Simulation summary

Q: What does r²SCAN-D4/SMD//B3LYP-D4 with 12 explicit outer waters give for the aqueous equilibrium [Cu(H2O)6]²⁺ + C10H12N2O8⁴⁻ ⇌ [Cu(C10H12N2O8)]²⁻ + 6 H2O (ligand, in any protonation state: ethylenediaminetetraacetate) (remark: the same calculation in ωB97M-V/SMD missed its lab check; the method's mean absolute error on like measurements is 1.9 log units)?
A: The log10 of the binding constant at 25 °C is 35.2.

Q: What does r²SCAN-D4/SMD//B3LYP-D4 with no outer waters give for the stepwise complex formation reaction [SnCl2(H2O)4]²⁺ + Cl⁻ ⇌ [SnCl3(H2O)3]⁺ + H2O in aqueous medium (remark: the same calculation in ωB97M-V/SMD missed its lab check; the method's mean absolute error on like measurements is 8.8 log units)?
A: The log10 of the binding constant at 25 °C is 18.2.

Q: What does ωB97M-V/SMD//B3LYP-D4 with 12 explicit outer waters plus a DLPNO-CCSD(T) correction found without them give for the aqueous-phase ligand exchange [Al(HO2)(H2O)5]²⁺ + HO2⁻ → [Al(HO2)2(H2O)4]⁺ + H2O (ligand, in any protonation state: peroxide) (remark: the same calculation in ωB97M-V/SMD missed its lab check; the method's mean absolute error on like measurements is 2.3 log units)?
A: The log10 of the binding constant at 25 °C is 3.6.

Task: estimate the PBE0-D3(BJ)/SMD//B3LYP-D4 with 12 explicit outer waters result for the aqueous complexation reaction [Ru(NH3)(H2O)5]2+ + NH3 = [Ru(NH3)2(H2O)4]2+ + H2O (remark: the same calculation in ωB97M-V/SMD missed its lab check; the method's mean absolute error on like measurements is 2.2 log units).
Answer: log10 of the binding constant at 25 °C 8.8